DFT results

When the reaction SiHCl3(g) → SiCl3* + H* (dissociative adsorption) at the two atoms of one dimer (bare Si and bare Si) on otherwise Cl-terminated Si(001)-(2×1) (2.36 nm² cell) is calculated with transition-state theory on HSE06-D3(BJ)//r2SCAN+rVV10 with a ωB97M-V cluster correction (remark: r2SCAN+rVV10 missed its lab check on barriers), the log10 reaction rate (s⁻¹ per free site, from the gas, 1 Torr, 400 °C) is -0.6, the log10 reaction rate (s⁻¹ per free site, from the gas, 1 Torr, 600 °C) is -0.1, the log10 reaction rate (s⁻¹ per free site, from the gas, 1 Torr, 800 °C) is 0.2, the log10 reaction rate (s⁻¹ per free site, from the gas, 1 Torr, 1000 °C) is 0.4, the decadic logarithm of the unimolecular rate constant (s⁻¹) for reaction of the adsorbed complex at 400 °C is 5.5 and the decadic logarithm of the unimolecular rate constant (s⁻¹) for reaction of the adsorbed complex at 600 °C is 7.0.